DFT results

Within HSE06, Nd₄Ru₂O₉ [P-4] (remark: 4f levels left out) is found to have a calculated band gap of 1.39 eV.
Within r²SCAN, MnCo₄Ru₂B₅ [P-3m1] is found to have a calculated band gap of 0.00 eV.
Within HSE06, Zn₃WO₆ [R-3] is found to have a calculated band gap of 3.90 eV.
Fe2VO5 [C2/c] was studied in r2SCANh, where its calculated band gap equals 0.37 eV.
Within r²SCAN, ScIn₄N₅ [Pnnm] is found to have a calculated band gap of 0.74 eV.
Zn₁₁Fe₂O₁₄ [P2/m] was studied in r2SCAN+U, where its calculated band gap equals 1.54 eV.
Within r²SCAN, Mo₃TcN₄ [P6₃mc] is found to have a calculated band gap of 0.00 eV.
Hf₂SnO₆ [P2₁/c] was studied in r2SCAN+rVV10, where its calculated band gap equals 2.42 eV.